amorphous GaZnO_x (Ga/Zn = 2/1), Ga atom (bonded to 4 O at 1.82 to 1.88 Å) (the higher in coupling of 2 such), defect-free, quenched sample 8 / HSE06 on r²SCAN geometries (remark: such values missed their lab check; a learned potential made the glass; the sign means little, as η is near 1) / C_Q (e²qQ/h) of ⁷¹Ga: -14.1 MHz
amorphous multicomponent oxide with In, Ga and Zn cations in a mole ratio of 1:4:1, Ga atom (bonded to 4 O; 2.89 Å from the defect) at an O vacancy holding one H (charge +1; as H on metal; the missing O was bonded to 2 Ga and 1 Zn; nearest metals Ga at 1.7 Å, Ga at 2.2 Å, Zn at 2.7 Å, Ga at 2.9 Å and Ga at 3.5 Å) / HSE06 on r²SCAN geometries (remark: such values missed their lab check; a learned potential made the glass) / C_Q (e²qQ/h) of ⁷¹Ga: -18.2 MHz
amorphous In-Ga oxide (In:Ga = 1:2), Ga atom (neighbours O at 1.84, 1.90 and 1.94 Å; H at 1.53 Å; nearest metal Ga at 3.02 Å; 1.53 Å from the defect) at an O vacancy holding one H (charge -1; as H on metal; the missing O was bonded to 3 Ga; nearest metals Ga at 1.6 Å, In at 2.2 Å, Ga at 2.3 Å, Ga at 2.9 Å and Ga at 3.4 Å) / HSE06 on r²SCAN geometries (remark: such values missed their lab check; a learned potential made the glass; metals trap two of the electrons, and in HSE06 such forms are almost never as stable as charge +1) / C_Q (e²qQ/h) of ⁷¹Ga: 26.5 MHz / EFG tensor asymmetry: 0.64
amorphous In-Ga oxide (In:Ga = 1:5), Ga atom (bonded to 4 O; 3.59 Å from the defect) at an O vacancy holding one H (charge +1; as H on metal; the missing O was bonded to 1 In and 2 Ga; nearest metals Ga at 1.7 Å, In at 2.2 Å, Ga at 2.8 Å, Ga at 3.0 Å and Ga at 3.3 Å) / LAK on r²SCAN geometries (remark: such values missed their lab check; a learned potential made the glass; includes a lasting rearrangement of the glass) / C_Q (e²qQ/h) of ⁷¹Ga: -9.6 MHz
Ga2O3 with an amorphous structure, Ga atom (bonded to 4 O at 1.82 to 1.89 Å), defect-free, quenched sample 6 / DFT (r2SCAN) (remark: such values missed their lab check; a learned potential made the glass) / C_Q (e²qQ/h) of ⁷¹Ga: 14.6 MHz / EFG tensor asymmetry: 0.60
amorphous multicomponent oxide with In, Ga and Zn cations in a mole ratio of 2:3:1, Ga atom (bonded to 4 O; 3.69 Å from the defect) at interstitial H (charge -1; as a hydroxyl; nearest metals Ga at 2.3 Å, In at 2.7 Å, In at 2.8 Å, In at 3.1 Å and Ga at 3.2 Å) / LAK on r²SCAN geometries (remark: such values missed their lab check; a learned potential made the glass; it may ionize in a larger cell; metals trap two of the electrons, and in HSE06 such forms are almost never as stable as charge +1) / C_Q (e²qQ/h) of ⁷¹Ga: 15.7 MHz
amorphous GaZnO_x (Ga/Zn = 5/1), Ga atom (bonded to 4 O; 3.63 Å from the defect) at interstitial H (charge -1; as H on metal; nearest metals Ga at 1.7 Å, Ga at 1.9 Å, Ga at 2.7 Å, Ga at 3.3 Å and Ga at 3.4 Å) / LAK on r²SCAN geometries (remark: such values missed their lab check; a learned potential made the glass; usually not the lowest form at this charge) / C_Q (e²qQ/h) of ⁷¹Ga: -8.4 MHz
amorphous GaZnO_x (Ga/Zn = 1/1), Ga atom (bonded to 4 O; 2.81 Å from the defect) at an O vacancy (charge 0; the missing O was bonded to 2 Ga and 1 Zn; nearest metals Ga at 1.6 Å, Zn at 1.7 Å, Ga at 2.8 Å, Zn at 3.0 Å and Ga at 3.2 Å) / HSE06 on r²SCAN geometries (remark: such values missed their lab check; a learned potential made the glass; the sign means little, as η is near 1) / C_Q (e²qQ/h) of ⁷¹Ga: 27.7 MHz